Computed values

| crystal | symmetry | method | remark | ΔEf [eV/atom] |
|---|---|---|---|---|
| trigonal ZrNbS₃Te | P3m1 | vdW-DF2 | - | -1.2 |
| trigonal Hf₂TiS₄Se₂ | P3m1 | SevenNet-l3i5+D3(BJ) (machine-learned potential) | - | -1.5 |
| rhombohedral InGa₅BSb₇ | R3m | rev-vdW-DF2 | doubtful: it includes the strain energy of another functional's geometry | 0.1 |
| tetragonal Ta₂MoIr | P4/mmm | r²SCAN | - | -0.4 |
| cubic HfIrCuIn | F-43m | rMS-RPBEl | - | -0.4 |
| rhombohedral NaLa₂FeO₆ | R-3 | HSE06 | - | -2.4 |
| triclinic RbTlSiSe₃ | P1 | rev-vdW-DF2 | doubtful: it includes the strain energy of another functional's geometry | -0.7 |
| tetragonal LiCuHgSiS₄ | I-4 | r2SCAN+SOC | - | -0.8 |
| KBa2SbO | P4/mmm | PBEsol | - | -1.5 |
| hexagonal CaPtSi₂ | P6₃/mmc | r²SCAN | - | -0.8 |
| Sr2PdPtCd6 | Amm2 | optB88-vdW | doubtful: it includes the strain energy of another functional's geometry | -0.4 |
| CaCdBr2 | R-3m | r²SCAN | - | -1.6 |
| hexagonal YLaNi₄Ga₂ | P-6m2 | r2SCAN+rVV10 | - | -0.5 |
| monoclinic Mg₂SnPbS₂Se₂ | Cm | r2SCAN+rVV10+SOC | - | -1.0 |
| trigonal Mo₂CrS₂Se₄ | P3m1 | rVV10 | not the ground state; doubtful | -0.6 |
| ScInS3 | R3c | r2SCAN+D3(BJ)-ATM | doubtful: it includes the strain energy of another functional's geometry | -1.5 |